Calculations on N-for-O substitution in a monoclinic HfO₂(010) stack with TiN(001) electrodes on both sides (4.3 angstrom from the electrode's outer atomic plane at interface no. 1, inside monoclinic HfO₂, bonding partners 3 Hf, 9.4×10¹³ per square centimetre) with DFT-r2SCAN (remark: one site in one model; includes another atom's leaving its site; includes a wider rearrangement of the stack; not checked against measurements) yield a formation energy with EF at the electrode Fermi level, relative to N₂ and O₂ molecules of 1.86 eV.